Computed values

Crystal; Space group; Theory; Cell volume per atom [Å³ per atom]
ordered Ga0.75Al0.25As; P-4m2; PET-OMat-S (machine-learned potential); 23.7
Zr3TiN4; R-3m; PET-OMat-S (machine-learned potential); 11.5